[r2SCAN meta-GGA] CuInO5P (space group Pnma, no. 62): average Bader volume of Cu = 10.2 Å3, average Bader volume of In = 11.8 Å3, average Bader volume of P = 2.8 Å3, average Bader volume of O = 14.0 Å3